Computed values

Calculations on the (10-10) surface of Ti2GaN (P63/mmc) (10.3 Å film) with DFT (PBEsol) yield an E$_{surf}$ of 2.75 J/m2.
Calculations on the (11-20) surface of BaPdP (P-6m2) (8.3 Å film) with DFT (PBEsol) yield an E$_{surf}$ of 0.93 J/m2.
Calculations on the (10-11) surface of RuIr4 (R-3m) (4.7 Å film) with HSE06 hybrid DFT (remark: doubtful: it includes the strain energy of another functional's geometry) yield an E$_{surf}$ of 3.23 J/m2.
With DFT-LDA, we obtain for a (110) slab of AgY$_2$Mg (No. 123) (13.0 Å film) (remark: doubtful: it includes the strain energy of another functional's geometry) an E$_{surf}$ of 1.12 J/m2.
Calculations on the (010) surface of Mg4CuIn (C2/c) (12.4 Å film) with WC (remark: doubtful: it includes the strain energy of another functional's geometry) yield an E$_{surf}$ of 0.73 J/m2.
With DFT-LDA, we obtain for a (11-20) slab of HgBeS$_2$ (No. 160) (3.7 Å film) (remark: doubtful: it includes the strain energy of another functional's geometry) an E$_{surf}$ of 0.41 J/m2.
With SevenNet-l3i5+D3(BJ) (machine-learned potential), we obtain for a (001) slab of CdCa$_2$O$_3$ (No. 71) (10.0 Å film) an E$_{surf}$ of 1.72 J/m2.
With r2SCAN meta-GGA, we obtain for a (001) slab of Pt$_{12}$W (No. 204) (7.4 Å film) an E$_{surf}$ of 1.86 J/m2.
Calculations on a (0001) slab of Ir$_3$Cr (No. 194) (4.3 Å film) with vdW-DF-C09 (remark: doubtful: it includes the strain energy of another functional's geometry) yield an E$_{surf}$ of 3.47 J/m2.
Calculations on the (100) surface of Sb4SeTe5 (Imm2) (4.3 Å film) with r2SCAN meta-GGA yield an E$_{surf}$ of 0.11 J/m2.
With r2SCAN meta-GGA, we obtain for a (11-20) slab of Al$_2$ZnAu$_2$La (No. 164) (8.8 Å film) an E$_{surf}$ of 1.09 J/m2.
With HISS, we obtain for a (010) slab of WYN$_3$ (No. 26) (17.7 Å film) (remark: doubtful: it includes the strain energy of another functional's geometry) an E$_{surf}$ of 1.12 J/m2.
Calculations on a (11-20) slab of cobalt monoaluminide (CoAl) (No. 156) (6.7 Å film) with HSE06 hybrid DFT (remark: doubtful: it includes the strain energy of another functional's geometry) yield an E$_{surf}$ of 1.57 J/m2.
With DFT (PBEsol), we obtain for a (11-20) slab of CuPt$_3$ (No. 166) (8.2 Å film) an E$_{surf}$ of 2.37 J/m2.
With r2SCAN meta-GGA, we obtain for a (100) slab of Ga$_4$NAs$_2$Sb (No. 121) (11.0 Å film) an E$_{surf}$ of 1.04 J/m2.
Calculations on a (010) slab of NiFeY$_2$Ge$_4$ (No. 38) (4.1 Å film) with MACE-MPA-0 (machine-learned potential) (remark: doubtful: the cells may differ in a second way, such as a distortion that only some of them made, so their differences needn't come from the stated change) yield an E$_{surf}$ of 1.10 J/m2.